DFT results

Compound & Space group & Functional & ΔH_f [eV per atom] \\
\hline
LiAu2Sn & Fm-3m & WC & -0.41 \\